crystal; space group; method; enthalpy of formation [eV per atom]
CdPt4; R-3m; DFT-r2SCAN; -0.08
Ti3GeO8; P-4m2; DFT-r2SCAN; -2.92
BaZrSe3; Cmmm; MACE-MPA-0 (machine-learned potential); -1.57
AuCs2Sb; Cmcm; rMS-RPBEl; -0.50